{"formula": "TiSnPt2Se8", "case": "sheet", "xc": "HSE06", "electron affinity [eV]": 4.60}
{"formula": "W3GeSi5", "sg": "Fmm2", "case": "In substituting for Si (next to 1 Ge, 4 Si and 5 W), 1 in 15", "xc": "r2SCAN", "substitution energy [eV]": 2.19}
{"formula": "Rb2KCoH6", "sg": "Fm-3m", "case": "Sr substituting for Rb, 1 in 8", "xc": "SCAN", "remark": "doubtful: it includes the strain energy of another functional's geometry", "substitution energy [eV]": 0.17}
{"formula": "chalcopyrite CdSiAs₂", "xc": "PBEsol", "remark": "doubtful", "average high-frequency dielectric constant": 13.83, "long-wavelength refractive index n∞ averaged over polarisation directions": 3.719, "experiment": "electronic permittivity 11.6 (in the basal plane)"}